Calculated properties

## SnLiRbCl₆ (space group #149)
HSE results
atomic volume: 30.7 A^3/atom

## Ir4Ni (space group R-3m)
r2SCAN-L results
DOS near E_F (about ±0.2 eV): 1.177 states/eV per atom